First-principles data

[PBE] YScGaN₃ (space group P3m1, No. 156), -2% (0001) biaxial strain: strain energy per atom = 13.07 meV/atom, mean in-plane stress σ_∥ (positive = tensile) = -8.863 GPa
[r²SCAN+D3(BJ)] InGaPAs (space group P3m1, No. 156), +3% (0001) biaxial strain: strain energy per atom = 19.46 meV/atom, mean in-plane stress σ_∥ (positive = tensile) = 4.189 GPa
[PET-OMat-S (machine-learned potential)] Cu2MnGaTe4 (space group I-4), -1.6% biaxial strain in the (001) plane: strain energy per atom = 1.842 meV/atom, mean in-plane stress σ_∥ (positive = tensile) = -0.660 GPa
[GFN1-xTB (tight binding)] AlGa₃O₆ (space group R3, No. 146), -1.5% (0001) biaxial strain: strain energy per atom = 4.496 meV/atom, mean in-plane stress σ_∥ (positive = tensile) = -4.763 GPa
[PET-OMat-S (machine-learned potential)] W₂MoSi₆ (space group C222, No. 21), -1% (001) biaxial strain: strain energy per atom = 3.034 meV/atom, mean in-plane stress σ_∥ (positive = tensile) = -3.678 GPa
[MACE-MPA-0 (machine-learned potential)] Sn2SeTe (space group Cm), -0.75% uniaxial strain along [001]: strain energy per atom = 0.172 meV/atom, axial stress under uniaxial loading (tensile positive) = -0.240 GPa
[PET-OMat-S (machine-learned potential)] titanium(III) nitride, under biaxial strain of +1.5% in the (110) plane, other dimensions fixed: strain energy per atom = 8.680 meV/atom, mean in-plane stress σ_∥ (positive = tensile) = 9.252 GPa
[PBE+D3(BJ)] indium monoarsenide, +3% (110) biaxial strain: strain energy per atom = 15.88 meV/atom, mean in-plane stress σ_∥ (positive = tensile) = 2.929 GPa
[PET-OMat-S (machine-learned potential)] CuAu-ordered GaAlAs2 (space group P-4m2), +2% uniaxial strain along [001]: strain energy per atom = 2.087 meV/atom, axial stress under uniaxial loading (tensile positive) = 1.483 GPa
[PBE+D3(BJ)] PbZnSSe (space group P3m1, No. 156), under uniaxial strain of +1.5% in the [11̄00] direction: strain energy per atom = 1.133 meV/atom, axial stress under uniaxial loading (tensile positive) = 0.962 GPa
[Stillinger-Weber (force field)] HgZnSe2 (space group P3m1), +0.5% biaxial strain in the (0001) plane: strain energy per atom = 0.436 meV/atom, mean in-plane stress σ_∥ (positive = tensile) = 0.554 GPa
[rev-vdW-DF2] GeBiSbTe₄ (space group R3m, No. 160), uniaxially strained by +1.6% along [11̄00], zero transverse strain: strain energy per atom = 1.623 meV/atom, axial stress under uniaxial loading (tensile positive) = 1.189 GPa